According to vdW-DF2, Fe2Pd [No. 65] has a formation energy from the elements of 0.06 eV/atom. In experiments on unstrained CdS (sphalerite, F-43m), the band gap is 2.42 eV (298 K). At the HSE06 hybrid DFT level, zinc blende CdS [No. 216] (-0.75% [111] uniaxial strain) shows a theoretical lowest direct bandgap of 2.108 eV.